Computed values

BiAlF6 (space group R-3) / DFT-r2SCAN / ρ: 5.25 g/cm³ / energy relative to competing phases: 52 meV per atom / cohesive energy Ec: 4.58 eV atom⁻¹
ZrPd₂Cd (space group Fm3̄m) / DFT-r2SCAN / atomic volume: 17.6 Å³ per atom
LiRhPtZn (space group F-43m) / DFT-r2SCAN / atomic volume: 13.1 Å³ per atom
UO₂(OH)₂·H₂O (space group Ima2) / r2SCAN+rVV10 / atomic volume: 10.2 Å³ per atom